r2SCAN+rVV10 gives formerly bare AlN(10-10) after exchanging 1.1 N per nm² for Cl at 3 Cl per N (0.93 nm² slab cell) a number of back bonds broken in the simulation cell of 0.0.

r2SCAN+rVV10 gives initially clean InP(110) after adsorption of 4.1 Cl atoms per nm² (1.47 nm² slab cell) (remark: a rebuilt layer, which a real surface needn't reach) a number of back bonds broken in the simulation cell of 5.

r2SCAN+rVV10 predicts that S-covered Al(110) at a coverage of 17.8 S atoms/nm², starting from the clean surface (0.90 nm² slab cell) (remark: a rebuilt layer, which a real surface needn't reach) has a number of back bonds broken in the simulation cell of 54.

r2SCAN+rVV10 gives initially bare anatase TiO2(101), after replacing 2.6 O per nm² by S (1.16 nm² slab cell) a number of back bonds broken in the simulation cell of 0.0.

r2SCAN+rVV10 gives initially bare wurtzite ZnO(10-10), after adsorbing 17.9 H per nm² (1.34 nm² cell) (remark: a rebuilt layer, which a real surface needn't reach) a number of back bonds broken in the simulation cell of 18.

r2SCAN+rVV10 predicts that O-covered Ru(10-10) at a coverage of 13.1 O atoms/nm², starting from the clean surface (0.92 nm² slab cell) (remark: r2SCAN+rVV10's magnetism here may be an artefact) has a number of back bonds broken in the simulation cell of 0.0.

r2SCAN+rVV10 predicts that hydroxylated m-HfO2(001) [7.6 bridging OH nm⁻², 5.7 OH nm⁻² → Br] (1.05 nm² slab cell) has a number of back bonds broken in the simulation cell of 0.0.

r2SCAN+rVV10 gives In2O3(111) (bixbyite phase, hydroxylated, 3.4 μ-OH/nm²) + 0.6 adsorbed HCl/nm² (1.78 nm² slab cell) (remark: a rebuilt layer, which a real surface needn't reach) a number of back bonds broken in the simulation cell of 2.

r2SCAN+rVV10 predicts that S-covered Ni(111) at a coverage of 6.4 S atoms/nm², starting from the clean surface (0.62 nm² slab cell) (remark: its electronic state is in doubt) has a number of back bonds broken in the simulation cell of 0.0.

r2SCAN+rVV10 gives an α-cristobalite SiO2(101) slab with 4.9 surface F per nm² plus 2 F in place of each of 1.8 O per nm² (1.63 nm² slab cell) a number of back bonds broken in the simulation cell of 0.0.

r2SCAN+rVV10 gives reconstructed hydroxylated hexagonal La2O3(0001) (OH-terminated) with 0.8 OH/nm² replaced by F (1.20 nm² slab cell) a number of back bonds broken in the simulation cell of 0.0.

r2SCAN+rVV10 gives a hydroxylated β-Ga2O3(010) slab with terminal and bridging OH densities of 5.8 and 5.8 nm⁻², respectively, plus 5.8 adsorbed HCl per nm² (1.37 nm² slab cell) (remark: a rebuilt layer, which a real surface needn't reach) a number of back bonds broken in the simulation cell of 6.